First-principles data

We ran r2SCAN+rVV10 on the etch step (*N)2SiF2 + Cl(g) → (*N)SiClF2 + *N• (Cl• breaking the Si-N back bond, from the Si side; once the site has reacted with 1 HF; the site also has a dative bond to *NH2) on (0001) face of beta-Si₃N₄ bearing 6.0 fluorine atoms and 6.0 NH per square nanometer (1.50 nm² supercell) (remark: the gas has taken charge in one state, which semilocal DFT tends to put too low; without the halogen atom's spin-orbit coupling) and found that its ΔZPE of adsorption before reaction is 0 eV. We ran r2SCAN+rVV10 on the etch step *AlF2 + HF(g) → *AlF2-F + H (on 1 O), where F is shared with Al (HF splitting its H-F bond; once the site has reacted with 2 HF) on bare α-Al2O3(1-102) (1.22 nm² cell) and found that its ΔZPE for reactant adsorption is 0.07 eV and its vibrational zero-point correction to the product energy with respect to the infinitely separated reactants is 0.14 eV.